Computed values

Within r2SCAN+rVV10, tetragonal ordered Hf0.3125Ti0.6875O2 [I-4m2, no. 119] is found to have a formation energy of -3.49 eV atom⁻¹.
Within learned potential, on a structure that it relaxed and DFT didn't, the (0001) surface of Zr3SeS4 [R-3m] (slab: large) is found to have a MLIP adsorption energy of H (MLIP-relaxed structure, no DFT relaxation) of 1.06 eV, a MLIP adsorption energy of O (MLIP-relaxed structure, no DFT relaxation) of 0.56 eV and a MLIP adsorption energy of S (MLIP-relaxed structure, no DFT relaxation) of 1.69 eV.
monoclinic LiMgZn2GaO5 [P2_1, no. 4] was studied in r²SCAN, where its crystal density equals 4.54 g/cm^3, its energy relative to the most stable decomposition products equals 24 meV/atom and its cohesive energy equals 4.42 eV atom⁻¹.
A hydrogen interstitial (H_i) in monoclinic Zr11N15 [C2/m, no. 12] was studied in r²SCAN, where its binding energy (BE) of one additional H atom equals 2.06 eV, its relaxation volume Ω_rel of an interstitial hydrogen atom equals 1.9 Å^3 and its change in total magnetic moment of the cell on adding one H atom equals 0.00 μ_B.